Calculations on SiN2 (space group Pa-3) (-2.4% biaxial strain in the (001) plane) with mBJ yield a calculated electronic band gap of 6.57 eV.